Computed values

GAM run on Pt3VS3Se5 [Cm] finished: net spin moment = 0.10 Bohr magnetons per atom
r²SCAN run on Ba2TbNbO6 [I4/m], (100) surface, 5.9 Å film finished: net spin moment = 0.60 Bohr magnetons per atom
HSE run on RhFeSrAs2 [I-4m2], (100) slab, 6.0 Å film finished: net spin moment = 0.52 Bohr magnetons per atom
r2SCAN+rVV10 run on Co2RhFe [I-4m2] finished: net spin moment = 1.91 Bohr magnetons per atom
BEEF-vdW run on wolframite-type NiMoO4 [P2/c], (001) surface, 9.7 Å film (remark: not the ground state) finished: net spin moment = 0.33 Bohr magnetons per atom
r²SCAN run on TiMnRuSn [F-43m], (110) surface, 4.3 Å film (remark: doubtful) finished: net spin moment = 0.71 Bohr magnetons per atom
r²SCAN run on CrCaF5 [C2/c] finished: net spin moment = 0.43 Bohr magnetons per atom
SOGGA run on Heusler AlCo2Nb [Fm-3m] finished: net spin moment = 0.50 Bohr magnetons per atom [experiment: saturation moment per atom = 0.338 μB (L2_1)]
HSE12s run on Ca2RhF8 [C2/m] finished: net spin moment = 0.09 Bohr magnetons per atom
r²SCAN run on Fe4MoHf5 [P4/mmm], (110) slab, 6.6 Å film finished: net spin moment = 0.60 Bohr magnetons per atom
rMS-RPBEl run on NiFeSe4 [C2/m] finished: net spin moment = 0.22 Bohr magnetons per atom
r²SCAN run on Ti3Co2Cu [P4/mmm], (110) surface, 8.3 Å film (remark: doubtful) finished: net spin moment = 0.00 Bohr magnetons per atom
HSE run on InIr2O6 [P-31m], (11-20) slab, 5.1 Å film finished: net spin moment = 0.33 Bohr magnetons per atom
GGA-PBEsol run on Ni5Fe2 [R-3m], (11-20) slab, 3.7 Å film finished: net spin moment = 1.33 Bohr magnetons per atom
HSE run on CoCu2SiO5 [C2/m] (remark: doubtful) finished: net spin moment = 0.33 Bohr magnetons per atom
GGA-PBEsol run on YTi2Ga2 [I4/mmm] finished: net spin moment = 0.26 Bohr magnetons per atom
HSE12s run on FePdNi3 [P-1] finished: net spin moment = 1.30 Bohr magnetons per atom
GGA-PBEsol run on Cu2GdSi2 [I4/mmm], (100) slab, 7.9 Å film finished: net spin moment = 1.43 Bohr magnetons per atom
HSE run on Co5Hf4Y [P4/mmm], (110) slab, 8.9 Å film finished: net spin moment = 0.40 Bohr magnetons per atom
r²SCAN run on ReMo4S9Te [Cm], two-dimensional crystal, 2 layers finished: net spin moment = 0.03 Bohr magnetons per atom
BEEF-vdW run on MnFe2Ni3 [Amm2], (010) surface, 5.2 Å film finished: net spin moment = 1.90 Bohr magnetons per atom
r²SCAN run on CoFe5Mn2 [R3m], (11-20) slab, 4.8 Å film finished: net spin moment = 3.00 Bohr magnetons per atom
HSE run on UCuPO [P4/nmm], (100) surface, 7.4 Å film finished: net spin moment = 0.50 Bohr magnetons per atom
HSE run on Cr6N2AsP [I-42m] finished: net spin moment = 0.75 Bohr magnetons per atom
GGA-PBEsol run on ErSeO3Cl [Pnma], (010) slab, 3.5 Å film finished: net spin moment = 0.50 Bohr magnetons per atom
PBEsol+U run on AmOCl [P4/nmm], (101) slab, 13.6 Å film finished: net spin moment = 2.00 Bohr magnetons per atom
GGA-PBEsol run on SnPtU [P-62m], (10-10) slab, 12.6 Å film finished: net spin moment = 0.89 Bohr magnetons per atom
GGA-PBEsol run on GaNiFe2 [I4/mmm], (100) slab, 3.5 Å film finished: net spin moment = 1.38 Bohr magnetons per atom
r2SCAN+rVV10 run on CoRh [I41/amd], (110) slab, 6.4 Å film finished: net spin moment = 1.57 Bohr magnetons per atom
HSE run on ZnPt2Fe [P4/mmm], (110) slab, 9.8 Å film finished: net spin moment = 0.95 Bohr magnetons per atom
GGA-PBEsol run on tetrataenite (FeNi), (110) slab, 5.2 Å film finished: net spin moment = 1.72 Bohr magnetons per atom
r²SCAN run on Cs3KNiO4 [Cm] finished: net spin moment = 0.22 Bohr magnetons per atom